Simulation summary

Calculations on ZrMo5C6 (zirconium molybdenum carbide) (P4/mmm) with GGA-PBEsol yield a density of states within about 0.4 eV of the Fermi level of 0.569 states/eV per atom, a shear modulus (Hill average) of 174.9 GPa, a Young's modulus (Hill average) of 446.3 GPa, an elastic constant C11 of 560.0 GPa, an elastic constant C12 of 280.4 GPa and an elastic constant C13 of 148.1 GPa. Calculations on PtAgC4N4 (Cmcm) (on the lattice of NiAgC4N4) with r²SCAN+D3(BJ) yield a density of states within about 0.4 eV of the Fermi level of 0.272 states/eV per atom. Calculations on intermetallic LaAgMg5 (P4/mmm) with HSEsol yield a density of states within about 0.4 eV of the Fermi level of 0.643 states/eV per atom and a highest zone-centre vibration of the computed cell of 228.3 cm⁻¹. With MVS, we obtain for Ta2Sn2S7Se (P3m1) a density of states within about 0.4 eV of the Fermi level of 0.285 states/eV per atom. With HSE, we obtain for intermetallic SrInSn4 (C2/m) a density of states within about 0.4 eV of the Fermi level of 0.356 states/eV per atom. With LDA, we obtain for Mg3Zn5Ge4 (magnesium zinc germanide) (P-43m) a density of states within about 0.4 eV of the Fermi level of 0.161 states/eV per atom and a highest zone-centre vibration of the computed cell of 281.4 cm⁻¹. Calculations on intermetallic SrLaPd6Au4 (Immm) with r²SCAN (remark: doubtful: the average over energy may be far from the value at the Fermi level itself, and can even change the other way) yield a density of states within about 0.4 eV of the Fermi level of 0.427 states/eV per atom. With vdW-DF-cx, we obtain for intermetallic Ta2FeZn3 (R-3m) (remark: not the ground state) a density of states within about 0.4 eV of the Fermi level of 0.885 states/eV per atom and a largest spin moment on one atom of 1.345 μB. Calculations on SrAuO2 (strontium gold oxide) (R-3m) with r²SCAN yield a density of states within about 0.4 eV of the Fermi level of 1.140 states/eV per atom and a highest zone-centre vibration of the computed cell of 680.8 cm⁻¹. With LDA, we obtain for Ti2GeSi (Amm2) a density of states within about 0.4 eV of the Fermi level of 0.624 states/eV per atom. With rVV10, we obtain for Bi3S3Te2 (I4/mmm) a density of states within about 0.4 eV of the Fermi level of 0.529 states/eV per atom. With GGA-PBEsol, we obtain for ScZrGe2As2 (P4mm) a density of states within about 0.4 eV of the Fermi level of 0.509 states/eV per atom. With GGA-PBEsol, we obtain for Hf2TiCoV4Ge4 (Amm2) a density of states within about 0.4 eV of the Fermi level of 0.743 states/eV per atom. Calculations on Al2In2N2PAs (Cm) with GGA-PBEsol yield a density of states within about 0.4 eV of the Fermi level of 0.145 states/eV per atom, a highest zone-centre vibration of the computed cell of 666.0 cm⁻¹ and an energy of mixing from In4N2PAs and Al4N2PAs in the Cm structure of 3.740 meV/atom. With GGA-PBEsol, we obtain for YFe2Al2C (P4/mmm) a density of states within about 0.4 eV of the Fermi level of 0.548 states/eV per atom and a highest zone-centre vibration of the computed cell of 734.4 cm⁻¹. With r²SCAN, we obtain for ZrWN2 (zirconium tungsten nitride) (P-6) a density of states within about 0.4 eV of the Fermi level of 0.162 states/eV per atom.